the study of adsorption in HSE06+D4 (starting from r2SCAN's structures) predicts that the NiCuZn2 (102) surface (P4/mmm, tetragonal) has an adsorption energy ΔE_O calculated with HSE06+D4 of 0.47 eV, an adsorption energy ΔE_N calculated with HSE06+D4 of 0.80 eV and an E_ads(N) − E_ads(O) (HSE06+D4) of 0.33 eV.
the study of adsorption in HSE06+D4 (starting from r2SCAN's structures) gives the HfMoN (001) surface (P4/nmm, tetragonal) an adsorption energy ΔE_O calculated with HSE06+D4 of 0.82 eV.
the study of adsorption in HSE06+D4 (starting from r2SCAN's structures) gives the Nb4SiC3 MAX phase (10-10) surface an adsorption energy ΔE_O calculated with HSE06+D4 of -1.20 eV.
the study of adsorption in HSE06+D4 (starting from r2SCAN's structures) gives the Dy4NiRh3 (001) surface (Pmmm, orthorhombic) an adsorption energy ΔE_O calculated with HSE06+D4 of -2.28 eV, an adsorption energy ΔE_N calculated with HSE06+D4 of -1.91 eV and an E_ads(N) − E_ads(O) (HSE06+D4) of 0.37 eV.
the study of adsorption in HSE06+D4 (starting from r2SCAN's structures) predicts that the BaAgP (10-12) surface (P63/mmc, hexagonal) has an adsorption energy ΔE_O calculated with HSE06+D4 of -0.36 eV, an adsorption energy ΔE_S calculated with HSE06+D4 of -1.40 eV and an E_ads(O) − E_ads(S) (HSE06+D4) of 1.036 eV.
the study of adsorption in HSE06+D4 (starting from r2SCAN+rVV10's structures) gives the (0001) surface of InSb2Se3 (P-3m1) an adsorption energy ΔE_O calculated with HSE06+D4 of 2.54 eV, an adsorption energy ΔE_S calculated with HSE06+D4 of 1.54 eV and an E_ads(O) − E_ads(S) (HSE06+D4) of 0.997 eV.
the study of adsorption in HSE06+D4 (starting from r2SCAN's structures) gives the (111) surface of TaWB (Cmcm) an adsorption energy ΔE_O calculated with HSE06+D4 of -2.05 eV.
the study of adsorption in HSE06+D4 (starting from r2SCAN's structures) gives the Nb2VC2 (10-1) surface (C2/c, monoclinic) an adsorption energy ΔE_O calculated with HSE06+D4 of -2.349 eV.
the study of adsorption in HSE06+D4 (starting from r2SCAN's structures) predicts that the Nb5Si4 (110) surface (P41212, tetragonal) has an adsorption energy ΔE_O calculated with HSE06+D4 of -1.97 eV.
the study of adsorption in HSE06+D4 (starting from r2SCAN's structures) predicts that the (211) surface of Cr2B (I4/mcm) has an adsorption energy ΔE_O calculated with HSE06+D4 of -1.96 eV, an adsorption energy ΔE_N calculated with HSE06+D4 of -2.40 eV and an E_ads(N) − E_ads(O) (HSE06+D4) of -0.44 eV.
the study of adsorption in HSE06+D4 (starting from r2SCAN+rVV10's structures) predicts that the Ga2SiSe (110) surface (I-42d, tetragonal) has an adsorption energy ΔE_O calculated with HSE06+D4 of -0.17 eV, an adsorption energy ΔE_S calculated with HSE06+D4 of -0.63 eV and an E_ads(O) − E_ads(S) (HSE06+D4) of 0.458 eV.
the study of adsorption in HSE06+D4 (starting from r2SCAN's structures) predicts that the (110) surface of K5(CN2)3 (Im-3m) has an adsorption energy ΔE_O calculated with HSE06+D4 of 1.96 eV.
the study of adsorption in HSE06+D4 (starting from r2SCAN's structures) gives the (001) surface of Sc2OsPb (P4/mmm) an adsorption energy ΔE_O calculated with HSE06+D4 of -2.43 eV.
the study of adsorption in HSE06+D4 (starting from r2SCAN's structures) gives the ZnNiGe2O6 (010) surface (C2/c, monoclinic) (slab: large) an adsorption energy ΔE_O calculated with HSE06+D4 of 4.21 eV.
the study of adsorption in HSE06+D4 (starting from r2SCAN's structures) gives the (001) surface of Ti8C4N3 (C2/m) an adsorption energy ΔE_O calculated with HSE06+D4 of -3.02 eV.
the study of adsorption in HSE06+D4 (starting from r2SCAN+rVV10's structures) gives the (001) surface of Tm10S19 (P42/n) an adsorption energy ΔE_O calculated with HSE06+D4 of 0.88 eV, an adsorption energy ΔE_S calculated with HSE06+D4 of 0.10 eV and an E_ads(O) − E_ads(S) (HSE06+D4) of 0.778 eV.
the study of adsorption in HSE06+D4 (starting from r2SCAN's structures) predicts that the (100) surface of SrSiN2 (P21/c) has an adsorption energy ΔE_O calculated with HSE06+D4 of 1.36 eV, an adsorption energy ΔE_S calculated with HSE06+D4 of -0.69 eV and an E_ads(O) − E_ads(S) (HSE06+D4) of 2.056 eV.
the study of adsorption in HSE06+D4 (starting from r2SCAN's structures) gives the CdAl4As4S (11-20) surface (R3m, rhombohedral) an adsorption energy ΔE_O calculated with HSE06+D4 of 0.30 eV, an adsorption energy ΔE_S calculated with HSE06+D4 of -0.30 eV and an E_ads(O) − E_ads(S) (HSE06+D4) of 0.602 eV.
the study of adsorption in HSE06+D4 (starting from r2SCAN's structures) predicts that the VAlB (010) surface (Cmcm, orthorhombic) has an adsorption energy ΔE_O calculated with HSE06+D4 of -1.44 eV.
the study of adsorption in HSE06+D4 (starting from r2SCAN's structures) predicts that the Cu3Ag4 (110) surface (I4/mmm, tetragonal) has an adsorption energy ΔE_O calculated with HSE06+D4 of 1.12 eV.
the study of adsorption in HSE06+D4 (starting from r2SCAN's structures) gives the rock-salt ZrN (100) surface (Fm-3m, cubic) (slab: large) an adsorption energy ΔE_O calculated with HSE06+D4 of -0.927 eV.
the study of adsorption in HSE06+D4 (starting from r2SCAN's structures) predicts that the CaBi2Se4 (0001) surface (R-3m, rhombohedral) has an adsorption energy ΔE_O calculated with HSE06+D4 of 2.43 eV, an adsorption energy ΔE_S calculated with HSE06+D4 of 1.00 eV and an E_ads(O) − E_ads(S) (HSE06+D4) of 1.429 eV.
the study of adsorption in HSE06+D4 (starting from r2SCAN's structures) predicts that the (101) surface of W5Si3 (I4/mcm) has an adsorption energy ΔE_O calculated with HSE06+D4 of -1.34 eV.
the study of adsorption in HSE06+D4 (starting from r2SCAN+rVV10's structures) gives the CuIn3Sb2Te2 (114) surface (P-4m2, tetragonal) an adsorption energy ΔE_O calculated with HSE06+D4 of 1.21 eV, an adsorption energy ΔE_S calculated with HSE06+D4 of -0.08 eV and an E_ads(O) − E_ads(S) (HSE06+D4) of 1.291 eV.
the study of adsorption in HSE06+D4 (starting from r2SCAN's structures) gives the W3B (010) surface (Cmcm, orthorhombic) an adsorption energy ΔE_O calculated with HSE06+D4 of -1.81 eV.
the study of adsorption in HSE06+D4 (starting from r2SCAN's structures) predicts that the WAlSi (11-21) surface (P3212, trigonal) has an adsorption energy ΔE_O calculated with HSE06+D4 of -1.31 eV.
the study of adsorption in HSE06+D4 (starting from r2SCAN's structures) gives the Ti8N5 (001) surface (P-4m2, tetragonal) an adsorption energy ΔE_O calculated with HSE06+D4 of -3.19 eV.
the study of adsorption in HSE06+D4 (starting from r2SCAN's structures) gives the Ca2Pt8P (0001) surface (P-6m2, hexagonal) an adsorption energy ΔE_O calculated with HSE06+D4 of -0.16 eV, a HSE06-D4 adsorption energy of OH of -0.31 eV and a ΔΔE_ads(O − OH) with the D4-corrected HSE06 hybrid functional of 0.14 eV.
the study of adsorption in HSE06+D4 (starting from r2SCAN's structures) predicts that the ScWB3 (010) surface (Cmcm, orthorhombic) has an adsorption energy ΔE_O calculated with HSE06+D4 of -2.864 eV.
the study of adsorption in HSE06+D4 (starting from r2SCAN's structures) predicts that the Hf2CoSi2 (20-1) surface (C2/m, monoclinic) has an adsorption energy ΔE_O calculated with HSE06+D4 of -1.84 eV.
the study of adsorption in HSE06+D4 (starting from r2SCAN's structures) predicts that the HfNb3 (010) surface (Immm, orthorhombic) has an adsorption energy ΔE_O calculated with HSE06+D4 of -3.06 eV.
the study of adsorption in HSE06+D4 (starting from r2SCAN+rVV10's structures) predicts that the Y2SiTe (10-14) surface (R-3m, rhombohedral) (remark: at this coverage) has an adsorption energy ΔE_O calculated with HSE06+D4 of -1.33 eV and an E_ads(O) − E_ads(S) (HSE06+D4) of 0.782 eV.